Compound	System	Theory	Remark	Result
O vacancy in amorphous In–Al–O with a cation ratio In:Al of 2:1	site-averaged value	DD-PBE0 + transition-state theory with r2SCAN prefactors	a learned potential made the glass; not checked against measurements	log10 of the lowest-barrier hop's rate per second (charge +2, the vacancy moves, at 100 °C) 5.0; log10 of the lowest-barrier hop's rate per second (charge +2, the vacancy moves, at 250 °C) 7.4
oxygen vacancy in 2:1:1 amorphous In-Ga-Zn oxide (In:Ga:Zn cation ratio)	site-averaged value	DD-PBE0 + transition-state theory with r2SCAN prefactors	a learned potential made the glass; not checked against measurements; leaves out hops that are too fast for the theory, which lowers the mean	log10 of the lowest-barrier hop's rate per second (charge +2, the vacancy moves, at 250 °C) 6.7; log10 of the lowest-barrier hop's rate per second (charge +2, the vacancy moves, at 400 °C) 8.1
O vacancy occupied by a single H atom in amorphous In-Ga-Sn-O (In:Ga:Sn = 4:1:1)	site-averaged value	DD-PBE0 + transition-state theory with r2SCAN prefactors	a learned potential made the glass; not checked against measurements; in r2SCAN it would probably ionise first at some sites	log10 of the lowest-barrier hop's rate per second (charge +1, H moves among the metals, at 100 °C) -11.6; log10 of the lowest-barrier hop's rate per second (charge +1, H moves among the metals, at 250 °C) -4.5; log10 of the lowest-barrier hop's rate per second (charge +1, H moves among the metals, at 400 °C) -0.6
amorphous indium zinc oxide (1:1 In:Zn) with one O replaced by Cl	site-averaged value	HSE06 (relaxed in HSE06) + transition-state theory with r2SCAN prefactors	a learned potential made the glass; not checked against measurements; a lower hop is often missed; one hop doesn't show how mobile it is	log10 of the lowest-barrier hop's rate per second (charge +1, Cl moves to another place, at 100 °C) -15.2; log10 of the lowest-barrier hop's rate per second (charge +1, Cl moves to another place, at 250 °C) -7.1; log10 of the lowest-barrier hop's rate per second (charge +1, Cl moves to another place, at 400 °C) -2.6
hydrogen interstitial (H_i) in a-In-Al-Zn-O with In:Al:Zn = 3:1:2	site-averaged value	DD-PBE0 + transition-state theory with r2SCAN prefactors	a learned potential made the glass; not checked against measurements; in r2SCAN it would probably ionise first at some sites	log10 of the lowest-barrier hop's rate per second (charge -1, H moves among the metals, at 100 °C) 2.9; log10 of the lowest-barrier hop's rate per second (charge -1, H moves among the metals, at 250 °C) 5.7; log10 of the lowest-barrier hop's rate per second (charge -1, H moves among the metals, at 400 °C) 7.3
O vacancy in amorphous In–Ga–O with a cation ratio In:Ga of 2:1	site-averaged value	HSE06 (relaxed in HSE06) + transition-state theory with r2SCAN prefactors	a learned potential made the glass; not checked against measurements; leaves out hops that are too fast for the theory, which lowers the mean	log10 of the lowest-barrier hop's rate per second (charge +2, the vacancy moves, at 100 °C) 5.1
interstitial H in amorphous In-Mg-Zn oxide (In:Mg:Zn = 3:1:2)	mean over sites	HSE06 + transition-state theory with r2SCAN prefactors	a learned potential made the glass; not checked against measurements	log10 of the lowest-barrier hop's rate per second (charge +1, the proton moves to another O, at 100 °C) 6.4; log10 of the lowest-barrier hop's rate per second (charge +1, the proton moves to another O, at 250 °C) 8.2; log10 of the lowest-barrier hop's rate per second (charge +1, the proton moves to another O, at 400 °C) 9.1
interstitial O in amorphous Ga-Zn oxide (Ga:Zn = 5:1)	mean over sites	HSE06 + transition-state theory with r2SCAN prefactors	a learned potential made the glass; not checked against measurements; a lower hop is often missed	log10 of the lowest-barrier hop's rate per second (charge -2, the spare oxide ion moves on, at 100 °C) -0.5; log10 of the lowest-barrier hop's rate per second (charge -2, the spare oxide ion moves on, at 250 °C) 3.5; log10 of the lowest-barrier hop's rate per second (charge -2, the spare oxide ion moves on, at 400 °C) 5.7
oxygen interstitial (O_i) in amorphous In-Ga oxide with In:Ga = 1:5	site-averaged value	HSE06 (relaxed in HSE06) + transition-state theory with r2SCAN prefactors	a learned potential made the glass; not checked against measurements; it may sooner change its charge at most sites; a lower hop is often missed	log10 of the lowest-barrier hop's rate per second (charge 0, the O-O bond passes to another pair of O, at 100 °C) -5.7; log10 of the lowest-barrier hop's rate per second (charge 0, the O-O bond passes to another pair of O, at 250 °C) -0.3; log10 of the lowest-barrier hop's rate per second (charge 0, the O-O bond passes to another pair of O, at 400 °C) 2.8
interstitial H in amorphous In-Sn oxide (In:Sn = 5:1)	mean over sites	r2SCAN + transition-state theory	a learned potential made the glass; not checked against measurements	log10 of the lowest-barrier hop's rate per second (charge +1, the proton moves to another O, at 100 °C) 5.8; log10 of the lowest-barrier hop's rate per second (charge +1, the proton moves to another O, at 250 °C) 7.8; log10 of the lowest-barrier hop's rate per second (charge +1, the proton moves to another O, at 400 °C) 8.9
an O vacancy holding two H in amorphous InGaZnO4	mean over sites	DD-PBE0 + transition-state theory with r2SCAN prefactors	a learned potential made the glass; not checked against measurements	log10 of the lowest-barrier hop's rate per second (charge 0, from two H on metals to one H on metal and a hydroxyl, at 100 °C) -3.3; log10 of the lowest-barrier hop's rate per second (charge 0, from two H on metals to one H on metal and a hydroxyl, at 250 °C) 1.4
interstitial H in amorphous In-Ga-Zn oxide (In:Ga:Zn = 1:1:4)	mean over sites	HSE06 + transition-state theory with r2SCAN prefactors	a learned potential made the glass; not checked against measurements	log10 of the lowest-barrier hop's rate per second (charge +1, the proton moves to another O, at 100 °C) 5.4; log10 of the lowest-barrier hop's rate per second (charge +1, the proton moves to another O, at 250 °C) 7.5
interstitial O in amorphous In-Ga-Zn oxide (In:Ga:Zn = 4:2:3)	mean over sites	HISS + transition-state theory with r2SCAN prefactors	a learned potential made the glass; not checked against measurements; it may sooner change its charge at some sites; a lower hop is often missed	log10 of the lowest-barrier hop's rate per second (charge -2, the spare oxide ion moves on, at 100 °C) 3.5; log10 of the lowest-barrier hop's rate per second (charge -2, the spare oxide ion moves on, at 250 °C) 6.2; log10 of the lowest-barrier hop's rate per second (charge -2, the spare oxide ion moves on, at 400 °C) 7.7
O vacancy with one H inside, in amorphous InZnO (cation ratio In:Zn = 1:5)	site-averaged value	HSE06 + transition-state theory with r2SCAN prefactors	a learned potential made the glass; not checked against measurements; in r2SCAN it would probably ionise first at some sites	log10 of the lowest-barrier hop's rate per second (charge +1, from H on metal to a hydroxyl, at 100 °C) -2.9; log10 of the lowest-barrier hop's rate per second (charge +1, from H on metal to a hydroxyl, at 250 °C) 1.7
interstitial Cl in amorphous In-Ga-Zn oxide (In:Ga:Zn = 1:1:2)	mean over sites	HISS + transition-state theory with r2SCAN prefactors	a learned potential made the glass; not checked against measurements; a lower hop is often missed; one hop doesn't show how mobile it is	log10 of the lowest-barrier hop's rate per second (charge -1, Cl moves to another place, at 100 °C) -8.7; log10 of the lowest-barrier hop's rate per second (charge -1, Cl moves to another place, at 250 °C) -2.5; log10 of the lowest-barrier hop's rate per second (charge -1, Cl moves to another place, at 400 °C) 1.0
interstitial Cl in amorphous In-Zn oxide (In:Zn = 2:1)	mean over sites	HSE06 + transition-state theory with r2SCAN prefactors	a learned potential made the glass; not checked against measurements; a lower hop is often missed; one hop doesn't show how mobile it is	log10 of the lowest-barrier hop's rate per second (charge -1, Cl moves to another place, at 100 °C) -5.9; log10 of the lowest-barrier hop's rate per second (charge -1, Cl moves to another place, at 250 °C) -0.5; log10 of the lowest-barrier hop's rate per second (charge -1, Cl moves to another place, at 400 °C) 2.4
hydrogen interstitial (H_i) in amorphous In-La oxide with In:La = 5:1	site-averaged value	HISS + transition-state theory with r2SCAN prefactors	a learned potential made the glass; not checked against measurements	log10 of the lowest-barrier hop's rate per second (charge -1, H moves among the metals, at 100 °C) 4.8; log10 of the lowest-barrier hop's rate per second (charge -1, H moves among the metals, at 250 °C) 7.1; log10 of the lowest-barrier hop's rate per second (charge -1, H moves among the metals, at 400 °C) 8.4
interstitial H in amorphous In2O3 (in cells of 150 atoms)	site-averaged value	DD-PBE0 + transition-state theory with r2SCAN prefactors	a learned potential made the glass; not checked against measurements; in r2SCAN it would probably ionise first at most sites; a larger cell would probably lower r2SCAN's barrier at most sites	log10 of the lowest-barrier hop's rate per second (charge -1, H moves among the metals, at 100 °C) 2.3; log10 of the lowest-barrier hop's rate per second (charge -1, H moves among the metals, at 250 °C) 5.4; log10 of the lowest-barrier hop's rate per second (charge -1, H moves among the metals, at 400 °C) 7.2
O vacancy with one H inside, in amorphous SnZnO (cation ratio Sn:Zn = 1:1)	site-averaged value	HISS + transition-state theory with r2SCAN prefactors	a learned potential made the glass; not checked against measurements; in r2SCAN it would probably ionise first at some sites	log10 of the lowest-barrier hop's rate per second (charge +1, from H on metal to a hydroxyl, at 100 °C) -1.0; log10 of the lowest-barrier hop's rate per second (charge +1, from H on metal to a hydroxyl, at 250 °C) 3.0; log10 of the lowest-barrier hop's rate per second (charge +1, from H on metal to a hydroxyl, at 400 °C) 5.3
O vacancy with one H inside, in amorphous InTaO (cation ratio In:Ta = 5:1)	site-averaged value	r2SCAN + transition-state theory	a learned potential made the glass; not checked against measurements; in r2SCAN it would probably ionise first at some sites	log10 of the lowest-barrier hop's rate per second (charge +1, from H on metal to a hydroxyl, at 100 °C) -2.2; log10 of the lowest-barrier hop's rate per second (charge +1, from H on metal to a hydroxyl, at 250 °C) 2.2; log10 of the lowest-barrier hop's rate per second (charge +1, from H on metal to a hydroxyl, at 400 °C) 4.7
oxygen interstitial (O_i) in amorphous In-Ga oxide with In:Ga = 1:1	site-averaged value	HISS + transition-state theory with r2SCAN prefactors	a learned potential made the glass; not checked against measurements; it may sooner change its charge at most sites; a lower hop is often missed	log10 of the lowest-barrier hop's rate per second (charge 0, the O-O bond passes to another pair of O, at 100 °C) -7.8; log10 of the lowest-barrier hop's rate per second (charge 0, the O-O bond passes to another pair of O, at 250 °C) -1.9; log10 of the lowest-barrier hop's rate per second (charge 0, the O-O bond passes to another pair of O, at 400 °C) 1.4
fluorine substituting for oxygen in amorphous indium gallium zinc oxide (In:Ga:Zn = 3:2:1)	site-averaged value	HSE06 + transition-state theory with r2SCAN prefactors	a learned potential made the glass; not checked against measurements; a lower hop is often missed; one hop doesn't show how mobile it is	log10 of the lowest-barrier hop's rate per second (charge +1, F moves to another place, at 100 °C) -7.1; log10 of the lowest-barrier hop's rate per second (charge +1, F moves to another place, at 250 °C) -1.4; log10 of the lowest-barrier hop's rate per second (charge +1, F moves to another place, at 400 °C) 1.8
an O vacancy holding two H in amorphous In-Ga-Zn oxide (In:Ga:Zn = 3:1:2)	mean over sites	HSE06 + transition-state theory with r2SCAN prefactors	a learned potential made the glass; not checked against measurements; a larger cell would probably lower r2SCAN's barrier at most sites	log10 of the lowest-barrier hop's rate per second (charge 0, from two H on metals to H2, at 100 °C) -1.9; log10 of the lowest-barrier hop's rate per second (charge 0, from two H on metals to H2, at 250 °C) 2.2; log10 of the lowest-barrier hop's rate per second (charge 0, from two H on metals to H2, at 400 °C) 4.6
(N₂)_i in amorphous In–Ga–Zn–O (In:Ga:Zn = 1:2:1)	mean over sites beside voids	HSE06 (relaxed in HSE06) + transition-state theory with r2SCAN prefactors	a learned potential made the glass; not checked against measurements; a lower hop is often missed; one hop doesn't show how mobile it is	log10 of the lowest-barrier hop's rate per second (charge 0, N2 moves to another place, at 100 °C) -16.4; log10 of the lowest-barrier hop's rate per second (charge 0, N2 moves to another place, at 250 °C) -8.2; log10 of the lowest-barrier hop's rate per second (charge 0, N2 moves to another place, at 400 °C) -3.6